First-principles data

[ωB97M-V//ωB97X-D3(BJ)] gas-phase ion-pair formation e⁻ + MoCp(OMe) → MoCp⁺ + OCH3⁻ + e⁻ (remark: not checked against measurements): 0 K thermochemical threshold energy = 9.13 eV
[B2GP-PLYP-D3(BJ)//ωB97X-D3(BJ)] gas-phase dissociative electron attachment e⁻ + CuCp(NMe3) → Cu(NMe3) + Cp⁻ (remark: not checked against measurements): 0 K thermochemical threshold energy = 1.55 eV
[B2GP-PLYP-D3(BJ)//ωB97X-D3(BJ)] gas-phase dissociative ionization e⁻ + Hf(NEt2) → Hf + NEt2⁺ (rearranged) + 2 e⁻ (remark: not checked against measurements; an atom's spin-orbit lowering may be too small): 0 K thermochemical threshold energy = 9.08 eV
[PBE0-D3(BJ)//ωB97X-D3(BJ)] gas-phase ion-pair formation e⁻ + ZnEt(iPr) → ZnEt⁻ + iPr⁺ + e⁻ (remark: not checked against measurements): 0 K thermochemical threshold energy = 9.10 eV
[B2GP-PLYP-D3(BJ)//ωB97X-D3(BJ)] reaction SnCl2Br2(g) + e⁻ → SnCl2Br(g) + Br⁻(g) (remark: not checked against measurements): 0 K thermochemical threshold energy = -0.26 eV
[CCSD(T)//ωB97X-D3(BJ)] the gas-phase ion-pair formation e⁻ + IrClBr3 → IrClBr2⁺ + Br⁻ + e⁻ (remark: not checked against measurements; a ground state's spin is unsure): 0 K thermochemical threshold energy = 7.76 eV
[r2SCAN-D4//ωB97X-D3(BJ)] gas-phase electron-impact dissociative ionization e + AsFBr2 → AsBr2⁺ + F + 2e (remark: not checked against measurements): 0 K thermochemical threshold energy = 12.81 eV
[r2SCAN-D4//ωB97X-D3(BJ)] reaction Y(SiH3)Cl2(g) + e⁻ → Y(SiH3)Cl(g) + Cl⁻(g) (remark: not checked against measurements): 0 K thermochemical threshold energy = 1.78 eV
[PBE0-D3(BJ)//ωB97X-D3(BJ)] process SnFBr2(g) + e⁻ → SnBr2(g) + F⁺(g) + 2e⁻ (remark: not checked against measurements): 0 K thermochemical threshold energy = 20.37 eV
[r2SCAN-D4//ωB97X-D3(BJ)] process WF3(g) + e⁻ → WF2(g) + F⁺(g) + 2e⁻ (remark: not checked against measurements; a ground state's spin is unsure): 0 K thermochemical threshold energy = 23.27 eV
[B2GP-PLYP-D3(BJ)//ωB97X-D3(BJ)] the gas-phase dissociative electron attachment e⁻ + GeH3Br → GeH3 + Br⁻ (remark: not checked against measurements): 0 K thermochemical threshold energy = 0.27 eV
[B2GP-PLYP-D3(BJ)//ωB97X-D3(BJ)] gas-phase dissociative ionization e⁻ + Zn(allyl)Me → ZnMe + allyl⁺ + 2 e⁻ (remark: not checked against measurements): 0 K thermochemical threshold energy = 10.41 eV
[ωB97M-V//ωB97X-D3(BJ)] reaction Mo(CO)5(PH3)(g) + e⁻ → Mo(CO)4(PH3)⁺(g) + CO(g) + 2e⁻ (remark: not checked against measurements; far from the other functionals): 0 K thermochemical threshold energy = 8.93 eV
[r2SCAN-D4//ωB97X-D3(BJ)] reaction SnH3(SiH3)(g) + e⁻ → SnH2(SiH3)(g) + H⁻(g) (remark: not checked against measurements): 0 K thermochemical threshold energy = 2.35 eV
[r2SCAN-D4//ωB97X-D3(BJ)] gas-phase electron-impact dissociative ionization e + CrOF4 → CrF4⁺ + O + 2e (remark: not checked against measurements; the double hybrid and the other functionals disagree): 0 K thermochemical threshold energy = 14.06 eV
[CCSD(T)//ωB97X-D3(BJ)] gas-phase dissociative ionization e⁻ + nPrCHO → CH2CH2CHO + CH3⁺ + 2 e⁻, parent molecule: butanal: 0 K thermochemical threshold energy = 13.57 eV
[PBE0-D3(BJ)//ωB97X-D3(BJ)] gas-phase dissociative ionization e⁻ + Mo(CO)4(CNMe) → Mo(CO)4 + CNMe⁺ + 2 e⁻, CNMe: methyl isocyanide (remark: not checked against measurements): 0 K thermochemical threshold energy = 13.06 eV
[r2SCAN-D4//ωB97X-D3(BJ)] the gas-phase dissociative ionization e⁻ + BCl2(dmp) → BCl(dmp)⁺ + Cl + 2 e⁻, dmp: 3-dimethylaminopropyl (remark: not checked against measurements): 0 K thermochemical threshold energy = 9.62 eV
[ωB97M-V//ωB97X-D3(BJ)] gas-phase dissociative ionization e⁻ + GaCl2(dmae) → GaCl(dmae) + Cl⁺ + 2 e⁻, dmae: 2-dimethylaminoethoxo (remark: not checked against measurements): 0 K thermochemical threshold energy = 17.55 eV
[B2GP-PLYP-D3(BJ)//ωB97X-D3(BJ)] gas-phase dissociative electron attachment e⁻ + As(tBu)Cl2 → As(tBu)Cl + Cl⁻ (remark: not checked against measurements): 0 K thermochemical threshold energy = -0.20 eV
[r2SCAN-D4//ωB97X-D3(BJ)] reaction YCl3(NH3)(g) + e⁻ → YCl3⁺(g) + NH3(g) + 2e⁻ (remark: not checked against measurements): 0 K thermochemical threshold energy = 11.78 eV
[PBE0-D3(BJ)//ωB97X-D3(BJ)] gas-phase dissociative electron attachment e⁻ + InH3(NMe3) → InH3⁻ + NMe3 (remark: not checked against measurements): 0 K thermochemical threshold energy = 0.30 eV
[r2SCAN-D4//ωB97X-D3(BJ)] the gas-phase dissociative ionization e⁻ + Mo(NtBu)2(NH2) → Mo(NtBu)(NH2)⁺ + NtBu + 2 e⁻ (remark: not checked against measurements): 0 K thermochemical threshold energy = 11.19 eV
[PBE0-D3(BJ)//ωB97X-D3(BJ)] gas-phase dissociative electron attachment e⁻ + MoO2(NMe2)2 → MoO2(NMe2)⁻ + NMe2 (remark: not checked against measurements): 0 K thermochemical threshold energy = 1.89 eV
[r2SCAN-D4//ωB97X-D3(BJ)] gas-phase dissociative electron attachment e⁻ + nPrSH → nPr + SH⁻, parent molecule: 1-propanethiol (remark: not checked against measurements): 0 K thermochemical threshold energy = 0.69 eV
[r2SCAN-D4//ωB97X-D3(BJ)] gas-phase ion-pair formation e⁻ + Al(tBu) → Al⁺ + tBu⁻ + e⁻ (remark: not checked against measurements): 0 K thermochemical threshold energy = 8.53 eV
[r2SCAN-D4//ωB97X-D3(BJ)] dissociative electron attachment to gas-phase LaCl3(AsH3) yielding LaCl2(AsH3)⁻ + Cl (remark: not checked against measurements; a ground state's spin is unsure): 0 K thermochemical threshold energy = 4.19 eV
[ωB97M-V//ωB97X-D3(BJ)] reaction B(SH)3(g) + e⁻ → B(SH)2⁺(g) + SH(g) + 2e⁻ (remark: not checked against measurements): 0 K thermochemical threshold energy = 11.16 eV
[r2SCAN-D4//ωB97X-D3(BJ)] gas-phase dissociative ionization e⁻ + SeMe → Se + CH3⁺ + 2 e⁻ (remark: not checked against measurements): 0 K thermochemical threshold energy = 12.77 eV
[r2SCAN-D4//ωB97X-D3(BJ)] gas-phase electron-impact dissociative ionization e + MoOS → MoS⁺ + O + 2e (remark: not checked against measurements): 0 K thermochemical threshold energy = 13.89 eV
[CCSD(T)//ωB97X-D3(BJ)] the gas-phase dissociative ionization e⁻ + PH2Et → PHEt + H⁺ + 2 e⁻ (remark: not checked against measurements): 0 K thermochemical threshold energy = 17.05 eV
[ωB97M-V//ωB97X-D3(BJ)] the gas-phase dissociative ionization e⁻ + CrI → Cr⁺ + I + 2 e⁻ (remark: not checked against measurements; includes a large, rough spin-orbit shift): 0 K thermochemical threshold energy = 9.41 eV